When the band of the C-O stretch of CO bonded to W (the lower in wavenumber of 2 such; 2 modes per cell) at the reacting site before the step W(CO)5* → W(CO)4* + CO* (earlier: W(CO)6 dissociates at its bond to CO) on bare (0001)-oriented Ru (simulation cell of 1.0 nm²) is calculated with r²SCAN+rVV10 (remark: such values missed their lab check in r2SCAN+rVV10), the harmonic wavenumber (intensity-weighted mean) is 2047 cm-1.
When a Ga atom (neighbours O at 1.80, 1.86 and 1.92 Å; H at 1.62 Å; nearest metal Zn at 2.89 Å; 1.6 Å from the defect) at an O vacancy holding two H (charge +2; as one H on metal and a hydroxyl; the missing O was bonded to 1 Ga and 3 Zn; nearest metals Ga at 1.6 Å, Zn at 2.1 Å, Zn at 2.1 Å, Zn at 2.6 Å and In at 3.4 Å) in a-InGaZnO (In:Ga:Zn = 1:3:6) is calculated with r²SCAN ΔSCF (remark: not checked against measurements; a learned potential made the glass; without the cell's charged background, about 0.2 eV higher per unit of positive charge), the core-level Ga 2p binding-energy shift (relative to its element's mean in the defect-free film) is 0.60 eV.
We ran ωB97M-V/SMD//B3LYP-D4 on the aqueous oxidation of the Si-H bond of Si(SiH3)2F-H (a cluster model of silicon) by H2O2 with F⁻ (3 more explicit waters, c(etchant) = 1 mol/L, etchant preassembled, oxidation in multiple steps) (remark: this method missed its lab check; no saddle was found, so a constrained structure stands in for it) and found that its Gibbs energy of the first transition state relative to the separated reactants (Si-O forms and H transfer, 25 °C) is 28.3 kJ/mol.
When a tantalum interstitial in cubic Al3InAs4 in P-43m (chemically ordered alloy) is calculated with HSE06 (remark: a lower state may be missing; spin-orbit coupling matters here, and is left out; less sure for a partly filled d or f shell; a charge may not be stable; this method missed its lab check), the transition level above valence band (0/-1) is 2.06 eV and the transition level below conduction band (0/-1) is 0.10 eV.